Calculated properties

We ran GGA-PBE on Hg2Zn3TeS2Se2 (space group Pm) and found that its E_mix (ref. Hg2Zn3S3Se2 and Hg2Zn3Te3Se2, both R3m) is 12.87 meV/atom.